Simulation summary

At the LDA level, MgSnN2 in P3m1 (on the lattice of MgGeN2) shows a G<sub>Hill</sub> of 42.02 GPa, a Hill Young's modulus E<sub>H</sub> of 119.0 GPa, a second-order elastic constant C<sub>11</sub> of 331.3 GPa, a second-order elastic constant C<sub>12</sub> of 215.3 GPa and a second-order elastic constant C<sub>13</sub> of 178.4 GPa.